Calculated properties

amorphous SiO₂ with 4.1×10¹⁴ OH/cm², reaction O-H* + RuO4 → O-RuO3(OH)* at a full inhibitor layer of butylphosphonic acid (bound by BuPO3H2 + OH* → PC4H10O3* + H2O; 3.4 per nm²), cell footprint 1.45 nm², gas pressure set to 10 Pa by transition-state theory on optB88-vdW//r2SCAN+rVV10 (remark: not checked against measurements; one patch of a glass that a learned potential made; the product can fall back, so it assumes a further step that takes 1 s; the slab has a lower form; with estimated vibrations) => log10 of the net rate per site in s⁻¹ at 150 °C, ignoring competing reactions -29.5, log10 of the net rate per site in s⁻¹ at 250 °C, ignoring competing reactions -26.2, log10 of the net rate per site in s⁻¹ at 350 °C, ignoring competing reactions -23.9